First-principles data

[hybrid DFT (HSE06)] RuRh4Pt4, (100) film, about 8 Å thick (on the ordered crystal's own axes), with Ni for the outermost Pt: computed electronic band gap = 0.00 eV